Cs₂FeCr(CN)₆ (space group No. 225) by DFT-HSE06 → computed smallest direct gap 1.86 eV
Mg₂ZnSeS₂ (space group No. 36) by DFT-r2SCAN → electron mass parallel to the c-axis 0.23 m_0, electron effective mass me* along the a direction 0.25 m_0, electron effective mass along b 0.25 m_0
CsRbPb₂Bi₂ (space group No. 44) by DFT-HSE06 → computed smallest direct gap 0.62 eV, bandgap calculated with spin–orbit coupling (SOC) 0.38 eV, computed SOC-corrected minimum direct gap 0.49 eV
SrCuGe₂ (space group No. 63) by DFT-r2SCAN → mean imaginary dielectric constant ε₂ due to interband transitions at wavelengths of 800 to 2500 nm 21
Tl2MnSnF6 (space group R-3) by DFT-HSE06 → computed smallest direct gap 3.35 eV, bandgap calculated with spin–orbit coupling (SOC) 3.00 eV
Cs₂ZrTe₃ (space group No. 63) by r2SCAN+rVV10 → computed smallest direct gap 0.98 eV, bandgap calculated with spin–orbit coupling (SOC) 0.92 eV
Sm₂Te₄O₁₁ (space group No. 15) by DFT-r2SCAN (remark: 4f levels left out) → computed volume deformation potential of the minimum direct band gap 1.78 eV, bulk modulus −V(∂P/∂V) 52.5 GPa
Mg₂VO₃ (space group No. 71) by r2SCAN+U → electron effective mass me* along the a direction 0.38 m_0, electron mass parallel to the c-axis 0.38 m_0, electron effective mass along b 0.43 m_0
KGeVS3 (space group P21/m) by r2SCAN shifted to the HSE06 gap → refractive index at 589 nm at 27° to the c axis 2.50, principal refractive index at 589 nm (50° from a) 3.35, index of refraction for b-polarized light (589 nm) 3.30
Ba9Y2Si6O24 (space group R-3) by DFT-r2SCAN → Ba 5p orbital occupancy per atom 5.9, mean energy of the filled barium 5p states measured from the valence band edge -10.52 eV, Y 4d orbital occupancy per atom 1.3, mean energy of the filled yttrium 4d states measured from the valence band edge -3.17 eV, Si 3p orbital occupancy per atom 0.9, mean energy of the filled silicon 3p states measured from the valence band edge -3.36 eV
K₃EuGe₃O₈(OH)₂ (space group No. 62) by DFT-r2SCAN → principal component of the electric field gradient at the hydrogen site 2.69 ×10²¹ V/m², EFG asymmetry parameter η at the H site 0.10, absolute value of the nuclear quadrupole coupling constant of hydrogen 0.186 MHz, highest-frequency H NQR line 0.144 MHz
Ba₃EuF₁₀ (space group No. 2) by DFT-r2SCAN → magnetic moment per atom 0.4 μB/atom
molybdenum trifluoride (space group No. 167) by r2SCAN+U → VB1–VB2 splitting in the spin channel of the VBM 0.04 eV
SrNiPdSb₂ (space group No. 129) by DFT-r2SCAN → R(450 nm) 30 %, R(550 nm) 41 %, R(633 nm) 48 %, R(650 nm) 50 %
Ta₅Rh (space group No. 123) by DFT-r2SCAN → mean atomic volume 17 A^3/atom
Ca3ZnAl3Sn2 (space group P-62m) by DFT-r2SCAN → C11 94.5 GPa, C12 36.4 GPa, C13 33.0 GPa, C33 94.6 GPa, C44 46.9 GPa
In₂CrF₆ (space group No. 2) by DFT-HSE06 → computed band gap 2.5 eV
Ti₄SiB (space group No. 124) by DFT-r2SCAN → Fermi-level DOS projected onto Ti 3d orbitals (per eV per Ti atom) 1.04, Fermi-level DOS projected onto Si 3p orbitals (per eV per Si atom) 0.13, Fermi-level DOS projected onto B 2p orbitals (per eV per B atom) 0.22
Ti₂FeNiIr₂In₂ (space group No. 115) by DFT-r2SCAN → largest local spin moment inside an integration sphere 2.45 Bohr magnetons
Rb₃NaMg₂Br₈ (space group No. 164) by r2SCAN+rVV10 → me* (DOS) 0.36 m_0, 300 K effective density of conduction-band states NC 5.5e+18 cm⁻³, energy separation to the next conduction band 1.65 eV, hole effective mass 4.1 m_0, mdh* 5.7 m_0, NV (300 K) 3.4e+20 cm⁻³
MgHf₂Rh₄Zn (space group No. 166) by DFT-r2SCAN (remark: metallic, and in good metals electrons carry most of the heat) → ratio of bulk modulus to shear modulus 2.31, longitudinal sound velocity vL 5.03 km/s, shear-wave speed cs 2.63 km/s, mean acoustic wave velocity 2.95 km/s, Debye temp. 352 K, κph,min 0.92 W/(m·K)
manganese diboride (space group No. 71) by DFT-r2SCAN → magnetic moment per atom 0.1 μB/atom [expt.: MnB2 (AlB2 type, P6/mmm): saturation moment per atom 0.0833 μB (bulk magnetic measurements)]
Ti4BBi2 (space group I4/mcm) by DFT-r2SCAN → magnetic moment per atom 0.0 μB/atom
Sc₃FeGe₃ (space group No. 12) by DFT-r2SCAN (remark: metallic, and in good metals electrons carry most of the heat) → ratio of bulk modulus to shear modulus 1.55, longitudinal sound velocity vL 5.85 km/s, shear-wave speed cs 3.45 km/s, mean acoustic wave velocity 3.82 km/s, Debye temp. 434 K, κph,min 1.0 W/(m·K)
P₃N₃Cl₃F₃ (space group No. 36) by r2SCAN+rVV10 → bulk modulus B0 11 GPa
Pb(N3)Br (space group Pnma) by r2SCAN shifted to the HSE06 gap + spin-orbit coupling → RI (long-wavelength limit) 2.35, electronic contribution to the dielectric constant 5.52, n(589 nm) 2.52, long-wavelength birefringence 0.483, birefringence at a wavelength of 589 nm 0.588, V-number 10
FeRu₄Al₅ (space group No. 123) by r2SCAN + spin-orbit coupling → MAE per unit volume -1.06 MJ/m³, anisotropy energy E_ani -0.87 meV per magnetic atom
IrPtB (space group No. 43) by DFT-r2SCAN → E_f -0.2 eV per atom
cadmium formate dihydrate (space group No. 14) by r2SCAN+rVV10 → me* (DOS) 2.8 m_0, 300 K effective density of conduction-band states NC 1.2e+20 cm⁻³, energy separation to the next conduction band 0.00 eV, hole effective mass 3.1 m_0, mdh* 3.9 m_0, NV (300 K) 2e+20 cm⁻³
ZrSiAs₂ (space group No. 6) by DFT-r2SCAN → occupied As 4p band center relative to the Fermi level -3.67 eV
Ba21Al40 (space group P31m) by DFT-r2SCAN → imaginary part of the interband dielectric function at 0.5 eV 55, imaginary part of the interband dielectric function at 0.75 eV 50, imaginary part of the interband dielectric function at 1 eV 40, imaginary part of the interband dielectric function at 1.25 eV 30, imaginary part of the interband dielectric function at 1.5 eV 25, imaginary part of the interband dielectric function at 2 eV 21
La₈Co₂C (space group No. 12) by DFT-r2SCAN → C11 30.8 GPa, C12 10.5 GPa, C13 19.0 GPa, C22 62.5 GPa, C23 12.2 GPa, C33 31.7 GPa